{"compound": "AuSnAs", "space_group": "C2", "method": "r²SCAN+rVV10", "states at Fermi level with spin-orbit coupling [per eV per atom]": 0.014}
{"compound": "MnInB2O6", "space_group": "No. 2", "method": "r²SCAN+U", "bulk over shear modulus": 2.08, "longitudinal sound speed [km/s]": 7.48, "transverse sound speed [km/s]": 4.05, "mean sound speed [km/s]": 4.51, "Debye temperature [K]": 628, "minimum lattice thermal conductivity [W/(m K)]": 1.9}